* tetragonal SrCaZr2O6 (P4mm, No. 99): rigid-ion Morse (force field) (remark: doubtful) elastic stiffness constant C44 65.51 GPa, Hill-averaged Poisson ratio 0.272, isotropic aggregate V_P 8.148 km/s, polycrystalline transverse sound velocity 4.558 km/s, Θ_D (elastic) 623.8 K
* monoclinic YInGa4N6 (Cm, No. 8): PET-MAD-S 1.6+D3(BJ) (machine-learned potential) (remark: without LO-TO splitting) top zone-centre optical mode 721 cm^-1
* orthorhombic CoAgO4 (Amm2, No. 38), keeping the CoCuO4 lattice: rev-vdW-DF2 near-Fermi-level density of states (DOS, window half-width ≈ 0.2 eV) 0.667 states/eV per atom
* trigonal InPO4 (indium phosphate) (P3_121, No. 152), sheared by +3% between the [1-100] and [11-20] axes: r2SCAN computed E_gap 3.81 eV; vs experiment: unstrained InPO4 (orthorhombic, Cmcm): band gap 4.5 eV
* WS2 (tungsten disulfide), two-dimensional (2D) nanosheet, uniaxial strain of +1.5% parallel to the shortest primitive vector: GFN1-xTB (tight binding) lowest optical phonon frequency at Γ (imaginary shown as negative) 303.9 cm^-1
* MoS2, sheet, +3% uniaxial strain along a shortest lattice vector, other dimensions held: PBEsol VBM depth below vacuum 5.93 eV
* Y3TaO7 (C2221): PBE (remark: doubtful: it includes the strain energy of another functional's geometry) formation energy -3.41 eV/atom
* cubic MgCdNi4O8 (F-43m, No. 216): CHGNet 0.3.0 (machine-learned potential) (remark: without LO-TO splitting) top zone-centre optical mode 624 cm^-1